Simulation summary

r²SCAN + Boltzmann transport with a constant relaxation time predicts that SrPtIn2 (space group Cmcm, No. 63) (crystal structure from r2SCAN, cell edges a, c, b in order of increasing length) (remark: this method missed its lab check on Hall coefficients for a constant mean free path) has a normal Hall coefficient at 295 K (low field along a, negative for n-type conduction) of -4.68 ×10⁻¹⁰ m³/C, an ordinary Hall effect (OHE) coefficient in a weak b-axis magnetic field at 295 K (negative for electrons) of 2.68 ×10⁻¹⁰ m³/C, a low-field ordinary Hall coeff. (295 K, B ∥ c, n-type negative) of -0.127 ×10⁻¹⁰ m³/C and an ordinary Hall effect (OHE) coefficient averaged over orientations at 295 K (weak field, negative for electrons) of -0.711 ×10⁻¹⁰ m³/C.
ωB97X-D3(BJ) predicts that gaseous Ti(OH)3⁻ (singlet, anion of: trihydroxotitanium) has a Hirshfeld partial charge on titanium of 0.04 e and a Hirshfeld (stockholder) charge on each hydroxo group of -0.35 e.
r²SCAN+rVV10 predicts that a 3-atom W cluster on Si(110), with one H on each top Si atom (lowest form found, including any reaction with the surface) (remark: this method missed its lab check; it reacts with the surface, and a lower structure may well be missing) has an average adatom–adatom binding energy per atom of the cluster, isolated-adatom reference (positive = attractive) of 0.75 eV, a ΔE per atom relative to bulk metal of 2.79 eV and a per-atom atomization energy of the supported cluster, to free atoms and the bare surface of 5.56 eV.
harmonic transition-state theory on r²SCAN+rVV10//rev-vdW-DF2 gives the reaction Ti(CH3CH(CH3)O)3(CH3C(CH3)O)* → Ti(CH3CH(CH3)O)3* + CH3C(CH3)O* on N/Ti-terminated TiN(100) (remark: the same calculation in rev-vdW-DF2 missed its lab check on barriers) a log10(k1/s⁻¹), forward step, T = 200 °C of -4.6, a log10(k1/s⁻¹), forward step, T = 300 °C of -0.9, a log10(k1/s⁻¹), forward step, T = 400 °C of 1.6 and a log10 of the reverse rate coefficient in s⁻¹ per surface site at 300 °C, for unit coverages of the reacting species of 8.4.
ωB97M-V//r²SCAN+rVV10 gives atomic F on the hydroxylated (001) face of monoclinic HfO2, 7.6 bridging OH per nm² (adsorbate surface density 0.95 × 10¹⁸ m⁻²) (remark: not checked against measurements; a bond of the surface opens) a ΔE_ads (negative means binding) of -2.31 eV and an energy of adsorption from half an isolated F2 molecule of -1.50 eV.
ωB97X-D3(BJ) predicts that the transition state of the gas-phase abstraction Pt(MeCp)(CH3)3 + H → Pt(MeCp)(CH2)(CH3)2 + H2 (doublet reaction channel) has a magnitude of ν_imag of 1454 cm-1, a net Hirshfeld charge on the first reactant moiety of 0.06 e and a fragment spin population of reactant 1 of 0.59.
HSE06 on r²SCAN geometries predicts that an O atom (neighbours Zn at 2.00 Å (which has 4 O), Zn at 2.01 Å (4 O), In at 2.14 Å (5 O), In at 2.21 Å (4 O); 2.61 Å from the defect) at an O vacancy (charge +1; the missing O was bonded to 2 In and 2 Zn; nearest metals In at 2.0 Å, Zn at 2.1 Å, In at 2.5 Å, Zn at 2.6 Å and Zn at 3.4 Å) in In-Zn-O in the amorphous phase (In:Zn at. ratio 1:5) (remark: not checked against measurements; a learned potential made the glass; it may ionize in a larger cell; this form is never the stable one in HSE06) has a contact hyperfine parameter for O-17 of -73.3 MHz, a smallest-magnitude principal value of the ¹⁷O hyperfine tensor of -61.9 MHz, a ¹⁷O hyperfine coupling Ayy (intermediate-magnitude principal value) of -62.0 MHz and a largest-magnitude principal component of the oxygen-17 hyperfine interaction of -95.9 MHz.
transition-state theory with Eckart tunneling on r²SCAN-D4//ωB97X-D3(BJ) gives the reaction of TaI5 with N2H4 to form Ta(NH2NH)I4 and HI in the gas phase (remark: the same calculation in ωB97M-V missed its lab check on rates; overstated, as the saddle lies below the reactants) a log10 rate constant (cm3 molecule-1 s-1, 100 °C, high-P limit) of -10.0, a log10 rate constant (cm3 molecule-1 s-1, 200 °C, high-P limit) of -11.2, a log10 rate constant (cm3 molecule-1 s-1, 300 °C, high-P limit) of -11.9 and a log10 rate constant (cm3 molecule-1 s-1, 400 °C, high-P limit) of -12.5.